Computed values

- O vacancy with added H and F near the interface of amorphous Al2O3 on β-Ga2O3(-201), 1.1 Å into the amorphous Al2O3 from interface 1: HSE06 hybrid DFT (remark: one site in one model; its depth differs with its charge; not checked against measurements) binding energy (positive if bound) relative to a free H atom and a free F atom (Fermi level at the CBM of β-Ga2O3) 7.93 eV
- bare GaN(10-10), ordered monolayer of the thiol C6H6S (R-SH → RS* + H*, R = phenyl, H* on a surface anion), 3.04 molecules per nm², 1 per cell: r2SCAN+rVV10 on rev-vdW-DF2 geometries (remark: this kind of calculation missed its lab check; such changes were mostly too negative) work function shift ΔΦ on coating (vacuum-level step, excluding band bending) -0.21 eV
- a free-standing (001) film of 6 cation layers cut from monoclinic (P21/c) HfO2, 2×1 cell, bare, doped with 2 In for Hf and 1 O vacancy per 53 Å² cell, dopants in the outermost cation layer: one-shot HSE06 on r2SCAN+rVV10 orbitals and geometries (remark: not checked against measurements; the k-mesh can miss a band edge) ionization potential (IP) at the face nearest the dopants 8.10 eV, ionization energy at the surface far from the dopants 8.17 eV, electron affinity of the surface near the dopants 4.02 eV, surface electron affinity on the side of the slab furthest from the dopant atoms 4.09 eV, computed E_gap (counting any surface states) 4.08 eV
- pristine (100) facet of TiN, one impact of a neutral 50 eV Ar atom, incident along the normal, aimed at a point 0.1 Å from the middle of the widest gap between the top atoms, on a line that passes 1.40 Å from N at the top and 1.58 Å from N at the top, slab at 0 K, depths below the host's highest atom, negative above it: r2SCAN molecular dynamics (remark: one trajectory, not a mean) projectile KE after 29.7 fs 11.76 eV, projectile KE after 94.5 fs 2.49 eV, projectile KE after 137.8 fs 6.54 eV, projectile KE after 159.8 fs 7.86 eV, projectile KE after 190.6 fs 8.02 eV
- ZrCl4 adsorbed on bare Au(111), coverage 0.86 per nm², intact: rev-vdW-DF2 (remark: the same calculation in r2SCAN+rVV10 missed its lab check; the real surface's reconstruction is left out) adsorbate binding energy Eb (more negative = stronger binding) -0.46 eV
- Ca and Sn co-doped wurtzite GaN (25% and 25% of cation sites, respectively), stress-free, one quasi-random Ga24Ca12Sn12N48 cell, uniform polarization reversal through the layered hexagonal structure: r2SCAN meta-GGA (remark: not checked against measurements) polarization switching barrier 242.3 meV per formula unit, total energy change on polarization reversal with the dopant configuration frozen 1.9 meV per formula unit, spontaneous polarisation along c, taken as half the switched charge 108.8 μC/cm²
- Ru(chd)(CO)2 adsorbed on Al/Ru-terminated RuAl(110), chd: 1,3-cyclohexadiene: r2SCAN+rVV10//rev-vdW-DF2 (remark: the same calculation in rev-vdW-DF2 missed its lab check; the slab's lower magnetic state isn't used) formation energy (reference phases: Ru(s), CH4(g), H2O(g), H2(g)) 8.06 eV
- gas-phase ligand exchange Pt(MeCp)(CH3)3 + Al(C2H5)3 → Pt(C2H5)(MeCp)(CH3)2 + Al(C2H5)2(CH3): transition-state theory with Eckart tunneling on r2SCAN-D4//ωB97X-D3(BJ) (remark: not checked against measurements; a lower saddle may exist) log10 k at 100 °C (high-pressure limit, k in cm³ molecule⁻¹ s⁻¹) -25.9, log10 k at 200 °C (high-pressure limit, k in cm³ molecule⁻¹ s⁻¹) -24.1, log10 k at 300 °C (high-pressure limit, k in cm³ molecule⁻¹ s⁻¹) -22.9, log10 k at 400 °C (high-pressure limit, k in cm³ molecule⁻¹ s⁻¹) -22.0